Ca3LaN3 in P63/mmc, No. 194 was studied in DFT-r2SCAN, where its average volume per atom equals 18.7 Å^3/atom.
Li3Ta8Ir8Ga3Sn5 in R3m, No. 160 was studied in TASK, where its calculated smallest vertical gap minus fundamental gap at the TASK level equals 0.00 eV.
PdAu6Tl in I4/mmm, No. 139 was studied in DFT-r2SCAN, where its magnetic moment equals 0.00 μB/atom.
W3TeO12 in P1, No. 1 was studied in DFT-HSE06, where its calculated band gap equals 3.33 eV.